DFT results

Calculations on one impact of a neutral 25 eV Ar atom on HCl-dosed α-quartz SiO2(0001) (9.7 geminal silanols nm⁻², 2.8 HCl nm⁻²) (normally incident, aim offset 0.1 Å from the highest Si atom, line passing H (1.2 Å above the top) at 1.83 Å and H (0.7 Å above the top) at 1.46 Å, slab 0 K, depth origin at the host's highest atom, increasing downward, negative above) with r2SCAN molecular dynamics (remark: the total energy wasn't well conserved; one trajectory, not a mean) yield an E_k(slab) after 38.7 fs of 2.86 eV, an E_k(slab) after 48.8 fs of 12.02 eV, an E_k(slab) after 72.2 fs of 12.02 eV, an E_k(slab) after 123.5 fs of 8.79 eV, an E_k(slab) after 199.5 fs of 8.51 eV and an E_k(slab) after 250.7 fs of 7.37 eV.
Calculations on one impact of a neutral 25 eV Kr atom on monolayer of WSe2 (incident along the normal, on a line that passes 0.51 Å from Se at the top and 1.48 Å from W 1.7 Å below the top, slab at 0 K, depths below the host's highest atom, negative above it) with r2SCAN molecular dynamics (remark: one trajectory, not a mean) yield an E_k(slab) after 478.8 fs of 5.68 eV.
With r2SCAN molecular dynamics, we obtain for one impact of a neutral 5 eV H atom on dimerized Si(100) (2×1) with a single H chemisorbed on every dimer atom (0° incidence, line of flight 1.92 Å from Si located 1.2 Å under the top and 0.14 Å from Si located 2.5 Å under the top, surface temperature 0 K, depths relative to the host's highest atom, below positive) (remark: one trajectory, not a mean) an E_k(slab) after 0.3 fs of 0.00 eV, an E_k(slab) after 2.3 fs of 0.00 eV, an E_k(slab) after 4.3 fs of 0.00 eV, an E_k(slab) after 6.3 fs of 0.00 eV, an E_k(slab) after 8.3 fs of 0.00 eV and an E_k(slab) after 10.3 fs of 0.00 eV.
Calculations on one impact of a neutral 25 eV Ar atom on initially bare TiN(100), after adding 8.4 O per nm² (incident along the normal, on a line that passes 1.91 Å from O 0.2 Å above the top and 0.89 Å from N 2.0 Å below the top, slab at 0 K, depths below the host's highest atom, negative above it) with r2SCAN molecular dynamics (remark: one trajectory, not a mean) yield an E_k(slab) after 1.2 fs of 0.00 eV, an E_k(slab) after 7.1 fs of 0.00 eV, an E_k(slab) after 13 fs of 0.01 eV, an E_k(slab) after 19 fs of 0.13 eV, an E_k(slab) after 25 fs of 0.51 eV and an E_k(slab) after 31.2 fs of 0.87 eV.